Computed values

IrLaSn (P6̄2m), (101̄0) surface plane / PET-MAD / MLIP molecular adsorption energy of CH₄ (MLIP-relaxed structures): -0.21 eV / dissociative adsorption energy of CH₄ with fragments on neighboring sites, relaxed and evaluated with a machine-learned potential: -0.10 eV
La₂Sb (I4/mmm), (001) surface plane / PET-MAD / MLIP molecular adsorption energy of CH₄ (MLIP-relaxed structures): -0.31 eV / dissociative adsorption energy of CH₄ with fragments on neighboring sites, relaxed and evaluated with a machine-learned potential: 0.71 eV
GeLaRh₃ (P4mm), (111) surface plane / PET-MAD / MLIP molecular adsorption energy of CH₄ (MLIP-relaxed structures): -0.37 eV / dissociative adsorption energy of CH₄ with fragments on neighboring sites, relaxed and evaluated with a machine-learned potential: -0.50 eV
Ge₂IrLa (Cmcm), (110) surface plane / PET-MAD / MLIP molecular adsorption energy of CH₄ (MLIP-relaxed structures): -0.27 eV
MgPd₂ (Pnma), (210) surface plane / PET-MAD / MLIP molecular adsorption energy of CH₄ (MLIP-relaxed structures): -0.16 eV / dissociative adsorption energy of CH₄ with fragments on neighboring sites, relaxed and evaluated with a machine-learned potential: 0.21 eV
InIrTh (P6̄2m), (112̄1) surface plane / PET-MAD / MLIP molecular adsorption energy of CH₄ (MLIP-relaxed structures): -0.46 eV / dissociative adsorption energy of CH₄ with fragments on neighboring sites, relaxed and evaluated with a machine-learned potential: -0.15 eV
HoRhZn (Pnma), (210) surface plane / PET-MAD / MLIP molecular adsorption energy of CH₄ (MLIP-relaxed structures): -0.29 eV / dissociative adsorption energy of CH₄ with fragments on neighboring sites, relaxed and evaluated with a machine-learned potential: -0.26 eV
Ni₂P₂Sm (I4/mmm), (103) surface plane / PET-MAD / MLIP molecular adsorption energy of CH₄ (MLIP-relaxed structures): -0.26 eV
PPb₂Pt₆ (I4/mmm), (001) surface plane / PET-MAD / MLIP molecular adsorption energy of CH₄ (MLIP-relaxed structures): -0.14 eV / dissociative adsorption energy of CH₄ with fragments on neighboring sites, relaxed and evaluated with a machine-learned potential: 1.07 eV
TbNiBi (F-43m), (100) surface / PET-MAD / MLIP molecular adsorption energy of CH₄ (MLIP-relaxed structures): -0.31 eV / dissociative adsorption energy of CH₄ with fragments on neighboring sites, relaxed and evaluated with a machine-learned potential: -0.67 eV
CMgMo₂N₂ (P6₃/mmc), (0001) surface plane / PET-MAD / MLIP molecular adsorption energy of CH₄ (MLIP-relaxed structures): -0.15 eV / dissociative adsorption energy of CH₄ with fragments on neighboring sites, relaxed and evaluated with a machine-learned potential: -1.09 eV
IrPt₂Sn₃Y₃ (P6̄2m), (0001) surface plane / PET-MAD / MLIP molecular adsorption energy of CH₄ (MLIP-relaxed structures): -0.28 eV / dissociative adsorption energy of CH₄ with fragments on neighboring sites, relaxed and evaluated with a machine-learned potential: -1.44 eV
Dy₃Pt₂RuSn₃ (P6̄2m), (112̄1) surface plane / PET-MAD / MLIP molecular adsorption energy of CH₄ (MLIP-relaxed structures): -0.35 eV / dissociative adsorption energy of CH₄ with fragments on neighboring sites, relaxed and evaluated with a machine-learned potential: -0.18 eV
C15 LaRh2 (Fd-3m), (111) surface / PET-MAD / MLIP molecular adsorption energy of CH₄ (MLIP-relaxed structures): -0.21 eV / dissociative adsorption energy of CH₄ with fragments on neighboring sites, relaxed and evaluated with a machine-learned potential: -0.61 eV